Calculated properties

- BaCaZrHfO<sub>6</sub> in F-43m: DFT-r2SCAN (remark: doubtful: it includes the strain energy of another functional's geometry) energy relative to the composition-weighted average of Ba<sub>2</sub>ZrHfO<sub>6</sub> and Ca<sub>2</sub>ZrHfO<sub>6</sub> in their Fm-3m forms 8.180 meV/atom